Simulation summary

We ran PBEsol+DMFT on H2FePO5 in C2/c, No. 15 (remark: not the ground state) and found that its largest lasting moment of a d shell in the paramagnet is 4.733 μB and its largest instantaneous moment of a d shell is 4.757 μB.